- monoclinic zirconium oxide [#14], Ge–Sr defect pair (Ge(Zr)–Sr(Zr)), charge -2, atom: Sr with 7 O at 2.30 to 2.54 Å, part of the defect: HSE06 ΔSCF on r²SCAN geometries (remark: such values missed their lab check, which had only other elements) ΔEB(Sr 3d) relative to Sr_Zr (q = -2) 0.37 eV